With optB88-vdW//rev-vdW-DF2, we obtain for CH3C(O)CC(CH3)O(ads) → CH3CCC(CH3)O(ads) + O(ads) on Al-terminated RuAl(100) (remark: the same calculation in rev-vdW-DF2 missed its lab check) a barrier height from the adsorbed reactant to the transition state of 1.02 eV.
With optB88-vdW//rev-vdW-DF2, we obtain for the reaction SiBr2CH3* → CH3* + SiBr2* on Si-terminated C54-TiSi2(111) (remark: the same calculation in rev-vdW-DF2 missed its lab check) a barrier height from the adsorbed reactant to the transition state of 0.96 eV.
With r2SCAN+rVV10//rev-vdW-DF2, we obtain for the reaction SiCl3F* → SiCl2F* + Cl* on Si-terminated TaSi2(10-12) (remark: the same calculation in rev-vdW-DF2 missed its lab check) a barrier height from the adsorbed reactant to the transition state of 0.63 eV and an E_TS relative to the gas-phase reactant of 0.23 eV.
With rev-vdW-DF2, we obtain for the reaction CH3OH* → CH3* + OH* on Ru(0001) (remark: this method missed its lab check) a barrier height from the adsorbed reactant to the transition state of 1.68 eV and an E_TS relative to the gas-phase reactant of 0.92 eV.
Calculations on MoOF3* → MoF3* + O* on Mo(321) with r2SCAN+rVV10//rev-vdW-DF2 (remark: the same calculation in rev-vdW-DF2 missed its lab check) yield a barrier height from the adsorbed reactant to the transition state of 0.68 eV.
Calculations on CF2* → CF* + F* on Rh(211) with rev-vdW-DF2 (remark: this method missed its lab check) yield a barrier height from the adsorbed reactant to the transition state of 0.61 eV.
Calculations on CH3CH2CHC(ads) → CH3CHCHC(ads) + H(ads) on Si-terminated CoSi2(111) with rev-vdW-DF2 (remark: this method missed its lab check) yield a barrier height from the adsorbed reactant to the transition state of 0.98 eV.
Calculations on AlCl4(ads) → AlCl3(ads) + Cl(ads) on RhAl(110) with mixed Al/Rh termination with rev-vdW-DF2 (remark: this method missed its lab check) yield a barrier height from the adsorbed reactant to the transition state of 0.49 eV.
With r2SCAN+rVV10//rev-vdW-DF2, we obtain for the reaction Ni(CH3N(CH3)CH2CHN(CH3)CH3)* → Ni* + CH3N(CH3)CH2CHN(CH3)CH3* on Ni-terminated δ-Ni2Si(100) (axes b < a < c) (remark: the same calculation in rev-vdW-DF2 missed its lab check) a barrier height from the adsorbed reactant to the transition state of 0.86 eV.
With rev-vdW-DF2, we obtain for the reaction Ir(EtCp)(cod)* → Ir(cyclo[CCH2CH2CHCHCH2CH2CH])(EtCp)* + H* on Ir(111) precovered with 1.2 (EtCp) per nm² (1.61 nm² cell, cod: 1,5-cyclooctadiene) (remark: this method missed its lab check on clean surfaces' barriers) a barrier height from the adsorbed reactant to the transition state of 0.67 eV.
Calculations on the elementary step Co(CH2CHCH2)(CO)* → Co(CO)* + CH2CHCH2* on CoSi(100) with mixed Co/Si termination with optB88-vdW//rev-vdW-DF2 (remark: the same calculation in rev-vdW-DF2 missed its lab check; the saddle has no imaginary mode on a rigid slab) yield a barrier height from the adsorbed reactant to the transition state of 0.90 eV.
With rev-vdW-DF2, we obtain for the elementary step CH3C(CH)NC* → CH3CCH* + CN* on NiSi(111) with mixed Ni/Si termination (remark: this method missed its lab check; the surface itself rearranges) a barrier height from the adsorbed reactant to the transition state of 0.81 eV.
Calculations on the reaction HCl* → Cl* + H* on Al-terminated θ-CuAl2(001) precovered with 9.6 Cl per nm² (cell cross-section 1.46 nm^2) with r2SCAN+rVV10//rev-vdW-DF2 (remark: the same calculation in rev-vdW-DF2 missed its lab check on clean surfaces' barriers; the surface itself rearranges; the layer has a lower arrangement that the search missed; may include a further rebuilding of the surface) yield a barrier height from the adsorbed reactant to the transition state of 0.60 eV.
Calculations on the reaction CH3C(C)CH* → CH3CC* + CH* on Si-terminated Mo3Si(110) with rev-vdW-DF2 (remark: this method missed its lab check) yield a barrier height from the adsorbed reactant to the transition state of 1.57 eV.
With optB88-vdW//rev-vdW-DF2, we obtain for IrF5_ad → IrF4_ad + F_ad on IrSi (011) (Si-terminated, axes b < a < c) (remark: the same calculation in rev-vdW-DF2 missed its lab check) a barrier height from the adsorbed reactant to the transition state of 0.17 eV.
Calculations on C2H4* dissociation to 2 CH2* on CsCl-type RuSi(110) with Ru/Si termination with optB88-vdW//rev-vdW-DF2 (remark: the same calculation in rev-vdW-DF2 missed its lab check) yield a barrier height from the adsorbed reactant to the transition state of 2.00 eV and an E_TS relative to the gas-phase reactant of 1.08 eV.